Calculated properties

We ran LAK on r2SCAN geometries on a Zn atom (bonded to 5 O at 1.91 to 2.34 Å) in amorphous form of InGaZnO₄ (defect-free, quenched sample 6) (remark: such values missed their lab check; a learned potential made the glass) and found that its ⁶⁷Zn NQCC (C_Q) is 29.5 MHz.